DFT results

## Sc2Pt3Zn2 (space group #12)
DFT (r2SCAN) results
states at the Fermi level per eV per atom of its element (Sc 3d): 0.64
states at the Fermi level per eV per atom of its element (Pt 5d): 0.15
states at the Fermi level per eV per atom of its element (Zn 3d): 0.008